Compound	Space group	Case	Functional	Calculated smallest valence-to-conduction band gap at the same k-point [eV]	lab value
MgZn2Se3	Pmm2	-	HSE06@PBE	2.457	-
ordered Mg0.5Hg0.5S	P-4m2	-	HSE	2.163	-
beta-Si3N4	P63/m	started as P63/m	PW91	4.435	Si3N4 (c (cubic), Fd-3m): band gap = 4.8 eV
ordered Sn0.5Si0.25Ge0.25O2	Pmmm	(001) plane strained biaxially by +1%, remaining dimensions unchanged	HSE06@PBE	2.672	-